HSE06 hybrid DFT predicts that La in place of Ni at the interface of NiSi(001) on Si(001) (1.12×10¹⁴ per cm²) (remark: another sort of site lies lower; an idealized interface; the same calculation in r2SCAN failed its lab check) has an n-type Schottky barrier ΦBn of 0.63 eV and a hole barrier height of 0.52 eV.